Computed values

At the r2SCAN level, an O vacancy near the interface of the (001) face of monoclinic HfO2 on amorphous SiO2 (0.5 Å into the monoclinic HfO2 from interface 2, at a site bonded to 2 Hf + 1 Si) (remark: one site in one model; includes a wider rearrangement of the stack; the same calculation in HSE06 missed its lab check) shows an ε(+2/+1) − E_VBM (monoclinic HfO2) of 2.50 eV and an ε(+1/0) − E_VBM (monoclinic HfO2) of 2.58 eV.